At the RPBE level, the (111) surface of A15 Ti3Ir (space group Pm-3n) shows a RPBE-calculated adsorption energy E_ads for OH of -2.36 eV, a Cl adsorption energy (RPBE) of -2.86 eV and an E_ads(Cl) − E_ads(OH) (RPBE) of -0.50 eV. At the RPBE level, intermetallic Ir₃Zn₈ (space group No. 12) shows a RPBE-calculated adsorption energy E_ads for OH of -0.37 eV, a Cl adsorption energy (RPBE) of -1.05 eV and an E_ads(Cl) − E_ads(OH) (RPBE) of -0.687 eV. At the RPBE level, zirconium nitride (Zr₂N) (space group No. 136) (remark: −2.30 eV on another face) shows a RPBE-calculated adsorption energy E_ads for OH of -2.588 eV. According to RPBE, the (0001) surface of cobalt aluminum silicide (Co₂Al₂Si) (space group No. 164) has a RPBE-calculated adsorption energy E_ads for OH of -0.82 eV, a Cl adsorption energy (RPBE) of -1.28 eV and an E_ads(Cl) − E_ads(OH) (RPBE) of -0.46 eV. According to RPBE, the (110) surface of Heusler Co₂VGa (slab: large) has a RPBE-calculated adsorption energy E_ads for OH of -0.847 eV. At the RPBE level, the (001) surface of Hf₂SiAs₃ (space group No. 115) (slab: large) shows a RPBE-calculated adsorption energy E_ads for OH of 0.06 eV. At the RPBE level, the (001) surface of dysprosium iridium silicide (DyIr₂Si₂) (space group No. 139) shows a RPBE-calculated adsorption energy E_ads for OH of -1.32 eV. At the RPBE level, the (011) surface of iron iridium boride (Fe₉Ir₃B₄) (space group No. 6) (slab: large) shows a RPBE-calculated adsorption energy E_ads for OH of -0.79 eV, a RPBE-calculated adsorption energy E_ads for OOH of 2.87 eV and a difference in adsorption energies ΔΔE_ads(OH − OOH) at the RPBE level of -3.653 eV. At the RPBE level, titanium silicide (Ti₃Si) (space group No. 194) shows a RPBE-calculated adsorption energy E_ads for OH of -2.29 eV, a Cl adsorption energy (RPBE) of -2.54 eV and an E_ads(Cl) − E_ads(OH) (RPBE) of -0.255 eV. According to RPBE, the (011̄) surface of intermetallic Ti₂Ta₃W (space group No. 2) (slab: large) has a RPBE-calculated adsorption energy E_ads for OH of -1.85 eV. At the RPBE level, the (101) surface of intermetallic KPtIn₃ (space group No. 62) (remark: relaxed again to a volume 12% larger than its try's) shows a RPBE-calculated adsorption energy E_ads for OH of -0.77 eV, a RPBE-calculated adsorption energy E_ads for CO of -0.81 eV and a difference in adsorption energies ΔΔE_ads(OH − CO) at the RPBE level of 0.05 eV. According to RPBE, the (0001) surface of Li3Ag3Sn (space group P63/m) (remark: relaxed again to a volume 9% larger than its try's) has a RPBE-calculated adsorption energy E_ads for OH of -1.80 eV.